DFT results

## TiHf2C2N (P-3m1, #164)
MACE-MPA-0 (machine-learned potential) results
remark: without LO-TO splitting
highest zone-center phonon frequency: 603 cm-1

## arsenic trisulfide, isolated sheet
PET-MAD-S 1.6 (machine-learned potential) results
remark: doubtful: it relaxed to a cell whose proportions differ from the given one's by over 8%; without LO-TO splitting
highest zone-center phonon frequency: 391 cm-1

## L12 ZrIr3 (Pm-3m)
PBE results
remark: without LO-TO splitting
highest zone-center phonon frequency: 201 cm-1

## ScNbSi2 (Pmn21), +2.4% biaxial strain in the (010) plane
PET-MAD-S 1.6 (machine-learned potential) results
remark: without LO-TO splitting
highest zone-center phonon frequency: 395 cm-1